1. CaRhGeSi2 (I4mm): SCAN+rVV10 formation energy per atom -0.7 eV/atom